Computed values

We ran HSE06 hybrid DFT on Zn substituting for Ga (site 2 of 8) in Ga8P5As3 (P3m1) (1 in 24) and found that its calculated widest gap near the Fermi level is 1.683 eV and its calculated gap between filled and empty levels is 0.000 eV.